First-principles data

GaN(0001) with 7.6 × 10¹⁴ HF/cm² adsorbed on an initial termination of 75% Ga–OH and 25% Ga–H$_2$O, removal of one surface atom as NH3(g), 1.05 nm² cell by HSE06//r2SCAN+rVV10 (remark: not checked against measurements; a rebuilt layer, which a real surface needn't reach; an upper bound; the polar slab has an unscreened field; the starting surface has a lower form) => removal energy (at the easiest site found, with any ligands taken from the surface) 1.49 eV